Computed values

Fm-3m SrO (100)/Pm-3m KMnF3 (100) heterostructure
functional: r2SCAN+rVV10 with HSE06 band edges
barrier height for holes going from the film to the substrate: -0.613 eV
barrier height for electrons going from the substrate to the film: -0.915 eV